{"compound": "(1 1 0)-oriented hafnium(IV) silicate surface", "space_group": "F-43m", "system": "11.6 Å slab", "method": "HSE06@PBE", "VBM depth below vacuum [eV]": 6.80}
{"compound": "(1 1 0)-oriented zinc-blende gallium monophosphide surface", "system": "5.8 Å slab", "method": "DFT-r2SCAN", "theoretical minimum direct energy gap [eV]": 1.091, "experiment": "bulk GaP (F-43m): smallest direct gap = 2.89 eV"}
{"compound": "Ti3Sr2BaO9", "space_group": "P4/mmm", "system": "neutral interstitial oxygen (O_i), 30-atom supercell", "method": "DFT-PBEsol", "remark": "doubtful: the cell's symmetry or starting geometry may have kept it from a lower structure", "largest local magnetic moment (spin contribution) [Bohr magnetons]": 1.037}
{"compound": "GeTi2VO8", "space_group": "Cmm2", "method": "DFT (LDA)", "largest local magnetic moment (spin contribution) [Bohr magnetons]": 0.952}
{"compound": "Zn2BeS2Se", "space_group": "P3m1", "method": "HSE06@PBE", "theoretical minimum direct energy gap [eV]": 3.158}
{"compound": "GaInScN3", "space_group": "Imm2", "system": "neutral interstitial nitrogen (N_i), -2.4% biaxial strain in the (001) plane ({001} in the parent tetragonal cell), 30-atom supercell", "method": "DFT (LDA)", "net magnetic moment of the simulation cell (spin only) [Bohr magnetons]": 1, "largest local magnetic moment (spin contribution) [Bohr magnetons]": 0.351}
{"compound": "(0 1 0)-oriented ordered Sn0.25Ge0.75Te surface", "space_group": "Cm", "system": "8.4 Å slab", "method": "PET-OMAD-S (machine-learned potential)", "surface formation energy [J/m²]": 0.31}
{"compound": "NiCoV2Ge2", "space_group": "P-4m2", "method": "DFT-r2SCAN", "remark": "doubtful", "electronic density of states near the Fermi level (within about 0.4 eV) [states/eV per atom]": 0.486, "DOS spin polarization near E_F [%]": 83.97}
{"compound": "YSc4N5", "space_group": "I4/m", "system": "(110) surface, 10.2 Å film", "method": "LAK", "electron affinity (EA) [eV]": 3.11}
{"compound": "(1 0 0)-oriented Cu2Sb-type manganese aluminum germanide surface", "space_group": "P4/nmm", "system": "5.8 Å slab", "method": "DFT (LDA)", "electronic density of states near the Fermi level (within about 0.2 eV) [states/eV per atom]": 0.845, "DOS spin polarization near E_F [%]": -29.71, "largest local magnetic moment (spin contribution) [Bohr magnetons]": 2.959}
{"compound": "rhombohedral tungsten(IV) sulfide", "system": "freestanding sheet, layer count 1", "method": "PBE+D3(BJ)", "electron affinity (EA) [eV]": 3.77}
{"compound": "RhTiCl6", "space_group": "C2", "method": "PBE+D3(BJ)", "net magnetization [μ_B/atom]": 0.12}
{"compound": "SrPtSi", "space_group": "P213", "method": "AM05", "electronic density of states near the Fermi level (within about 0.4 eV) [states/eV per atom]": 0.251}
{"compound": "β-trigermanium tetranitride", "space_group": "P63/m", "method": "PBE+D3", "remark": "doubtful: it includes the strain energy of another functional's geometry", "heat of formation [eV per atom]": -0.11, "experiment": "Ge3N4 (phase not stated): formation enthalpy = -15.1 kcal/mol (298 K)"}
{"compound": "AlIn5As6", "space_group": "P1", "system": "substitutional lead on the indium site (PbIn) (site 2 of 5), 1 out of 10", "method": "SevenNet-l3i5 (machine-learned potential)", "energy of substitution [eV]": 0.78}
{"compound": "Si3GeSn2", "space_group": "P3m1", "system": "substitutional phosphorus on the tin site (PSn) (next to 4 Si), P doping level: 25%", "method": "PW91", "remark": "doubtful", "electronic density of states near the Fermi level (within about 0.4 eV) [states/eV per atom]": 0.156}